| Compound | Case | Functional | Remark | Highest single-atom fluorine recoil energy in the target [eV] |
|---|---|---|---|---|
| hydroxylated monoclinic HfO2(-111), with 2.3 terminal OH and 2.3 bridging OH per nm², after 4.6 exchanges per nm² of OH for F | one impact of a neutral 25 eV Ar atom, incident along the normal, on a line that passes 1.81 Å from O 0.2 Å below the top and 0.91 Å from O 1.0 Å below the top, slab at 0 K | r2SCAN molecular dynamics | one trajectory, not a mean | 1.07 |